Calculated properties

Q: What does PBEsol give for the (001) surface of ScPtGe (Pnma) (11.1 Å film)?
A: The surface energy σ is 1.84 J m⁻².

Task: estimate the HSE06 result for the (010) face of orthorhombic Y6PdCu5 (Cmmm, #65) (thickness t = 21.8 Å) (remark: doubtful: it includes the strain energy of another functional's geometry).
Answer: surface energy σ 1.14 J m⁻²

Q: What does HISS give for the (110) surface of Au2GaSb (I-42d) (9.6 Å film) (remark: doubtful: it includes the strain energy of another functional's geometry)?
A: The surface energy σ is 0.46 J m⁻².

Q: What does HSE06 give for the (001) surface of IrCo8 (I4/mmm) (7.0 Å film) (remark: doubtful: it includes the strain energy of another functional's geometry)?
A: The surface energy σ is 1.95 J m⁻².

Task: estimate the vdW-DF3-opt2 result for the (11-20) face of trigonal dititanium carbide (Ti2C) (P-3m1, #164) (thickness t = 9.1 Å) (remark: doubtful: it includes the strain energy of another functional's geometry).
Answer: surface energy σ 2.87 J m⁻²

Q: What does r²SCAN give for the (11-20) face of trigonal CsNa5Bi2 (P3m1, #156) (thickness t = 13.6 Å) (remark: doubtful: it includes the strain energy of another functional's geometry)?
A: The surface energy σ is 0.33 J m⁻².

Task: estimate the HSE06 result for the (010) face of orthorhombic In5P2Sb3 (Immm, #71) (thickness t = 11.5 Å) (remark: doubtful: it includes the strain energy of another functional's geometry).
Answer: surface energy σ 0.18 J m⁻²

Q: What does r²SCAN give for the (100) face of tetragonal BaPtGe3 (I4mm, #107) (thickness t = 4.6 Å)?
A: The surface energy σ is 0.75 J m⁻².

Q: What does r²SCAN give for the (11-20) surface of Zr2GaC (R3m) (9.9 Å film)?
A: The surface energy σ is 1.88 J m⁻².

Q: What does r²SCAN give for the (11-20) face of rhombohedral Al5P2As2Sb (R3m, #160) (thickness t = 8.0 Å)?
A: The surface energy σ is 0.77 J m⁻².

Task: estimate the PBEsol result for the (110) face of tetragonal WFePt2 (P4/mmm, #123) (thickness t = 3.8 Å).
Answer: surface energy σ 2.67 J m⁻²

Q: What does PBEsol give for the (11-20) face of rhombohedral KCrSeTe (R3m, #160) (thickness t = 3.9 Å)?
A: The surface energy σ is 0.35 J m⁻².

Q: What does r²SCAN give for the (110) face of cubic MgYPdAg (F-43m, #216) (thickness t = 12.0 Å)?
A: The surface energy σ is 1.01 J m⁻².

Q: What does PET-MAD-S 1.6 (machine-learned potential) give for the (0001) face of rhombohedral ScIr2Ga4 (R-3m, #166) (thickness t = 13.8 Å)?
A: The surface energy σ is 1.51 J m⁻².

Task: estimate the MACE-MPA-0 (machine-learned potential) result for the (001) face of tetragonal Hf2Ir (I4/mmm, #139) (thickness t = 5.2 Å).
Answer: surface energy σ 1.82 J m⁻²

Q: What does MS-B86bl give for the (001) face of orthorhombic Pd6CuAl2 (Fmmm, #69) (thickness t = 18.2 Å) (remark: doubtful: it includes the strain energy of another functional's geometry)?
A: The surface energy σ is 1.64 J m⁻².